DFT results

Formula	Space group	Case	Theory	Remark	Conduction-band effective mass [m₀]
NaLiAsPN4	I-4	+1.5% uniaxial strain along [001], other dimensions held	PBEsol	-	0.51
ordered In0.5Ga0.5S0.25Se0.75	P3m1	+2% biaxial strain in the (0001) plane, other dimensions held	r2SCAN+D3(BJ)	-	0.15
GeSi2O6	C2	+1.6% uniaxial strain along [100]	LDA	-	0.60
Li2TaNbO6	R3	+1.6% biaxial strain in the (0001) plane, other dimensions held	PBEsol	-	1.30
GeSi2N4	Pm	-	GFN1-xTB (tight binding)	-	0.88
Sc2SeTe2	-	sheet, +2.4% uniaxial strain in its plane, at right angles to a shortest lattice vector	GLLB-SC	doubtful	0.49
AcI3	P63/m	-	r2SCAN+D4	-	0.66
ordered Ga1.5Al0.5O3	Cm	+2% uniaxial strain along [010]	GLLB-SC	-	0.33
Na3VAs2Cl2	Fmm2	on the lattice of Na3VP2Cl2	PBE	doubtful	3.64
Mg3ZnO4	Imm2	+2% uniaxial strain along [100]	rSCAN	-	0.33
perovskite CdCsF3	-	-0.8% biaxial strain in the (001) plane	LDA	-	0.38
SnZrBa2O6	P4/mmm	-	PBEsol	-	0.31
SnHfS4	Imma	-0.75% biaxial strain in the (010) plane	PBE	doubtful: the gap is so narrow that the bands may be inverted	0.16
SrCdF4	P4/mmm	-	WC	-	0.49
NaI	Fm-3m	+0.5% biaxial strain in the (111) plane	PBEsol	-	0.26
Ga4AlN5	I-4m2	-	PBEsol	-	0.18